r2SCAN meta-GGA predicts that a-La0.5Al0.29Hf0.21O0.871N0.49 (remark: a learned potential made the glass) has a low-frequency dielectric constant of 21.2.